Calculated properties

Compound	System	Method	Remark	ETS relative to the separated reactants [eV]	Activation energy Ea referenced to the adsorbed state [eV]	Reaction energy with the products still adsorbed, referenced to the separated reactants [eV]	Energy of the separated products relative to the separated reactants [eV]
a-SiO2 with a surface OH coverage of 4.1 per nm²	reaction O-H* + Ru(EtCp)2 → O-Ru(EtCp)* + EtCpH (Ru(EtCp)2 = bis(ethylcyclopentadienyl)ruthenium) at a full inhibitor layer of 2,2,6,6-tetramethyl-3,5-heptanedione (enol) (bound by Hthd + OH* → C11H19O2* + H2O; 1.4 per nm²), less one molecule per cell,, cell footprint 1.45 nm²	rev-vdW-DF2//r2SCAN+rVV10	not checked against measurements; one patch of a glass that a learned potential made; the slab has a lower form	0.73	1.66	-0.18	1.83